Calculated properties

[r²SCAN] Ac4Mn3AlSi4B12 (C222): shear modulus of elasticity = 100 GPa, tensile modulus = 234 GPa